DFT results

low-cristobalite SiO2(101) (single-silanol coverage: 4.9 nm⁻²), band of the Si-O stretch of OH bonded to Si (mixed with the bend of OH bonded to Si; motion of the slab's own bonds; the lower in wavenumber of 2 such; 2 modes per cell) at the reacting site before the step O-SiMe3* + AlMe2(OiPr) → O-AlMe(OiPr)* + SiMe4 (earlier: SiMe3(NMe2) binds at O-H and loses NMe2 as HNMe2), computational cell 1.6 nm² in area
functional: rev-vdW-DF2
mean length of the stretching bonds: 1.644 Å

β-Si3N4(0001) with 6.0 NH2 and 6.0 NH per nm², band of the N-H stretch of hydrogen-bonded NH2 bonded to Si (one mode per cell) at the reacting site after the step N-HfCl2(NH2)* + NH3 → N-HfCl(NH2)2* + HCl (earlier: HfCl4 binds at N-H and loses Cl as HCl, then NH3 replaces the grafted group's Cl with NH2, releasing HCl), 1.5 nm² cell
functional: rev-vdW-DF2
remark: the product may have lower forms
mean length of the stretching bonds: 1.036 Å

hydroxyl-terminated monoclinic HfO2(-111) with 2.3 terminal and 2.3 bridged OH per nm², band of the Hf-O stretch of O bonded to two Hf (mixed with the antisymmetric Hf-O stretch of O bonded to four Hf; one mode per cell) at the reacting site after the step O-H* + Hf(OMe)4 → O-Hf(OMe)3* + MeOH, computational cell 1.3 nm² in area
functional: rev-vdW-DF2
remark: the product may have lower forms
mean length of the stretching bonds: 2.066 Å